FeNi2PdPt (P21/m) by r²SCAN => ħω_p 4.92 eV, √⟨v_F²⟩ 3.80 ×10⁵ m/s, product of electrical resistivity ρ and carrier mean free path λ 11.4 ×10⁻¹⁶ Ω m², ħω_p,min 4.74 eV, maximum plasma frequency 5.00 eV, resistivity × MFP along the best axis 10.1 ×10⁻¹⁶ Ω m²
PdPt3Zn7 (Cmcm) by r²SCAN => Pd 4d PDOS per atom integrated over occupied states 9.6, centroid of the occupied Pd 4d PDOS (EF = 0) -3.29 eV, Pt 5d PDOS per atom integrated over occupied states 9.3, centroid of the occupied Pt 5d PDOS (EF = 0) -3.71 eV, Zn 3d PDOS per atom integrated over occupied states 10, centroid of the occupied Zn 3d PDOS (EF = 0) -7.56 eV
Mg2Ni3In3 (P63/mcm) by r²SCAN => magnitude of CQ(Ni) 8.94 MHz, highest ν_NQR(Ni) 4.66 MHz, EFG Vzz (In) -11.7 ×10²¹ V/m², η of the EFG at In 0.95, magnitude of CQ(In) 218 MHz, highest ν_NQR(In) 33.5 MHz
BaPtGe (P213) by r²SCAN => spectral position of the reflectivity minimum 640 nm, reflectivity at the dip 41 %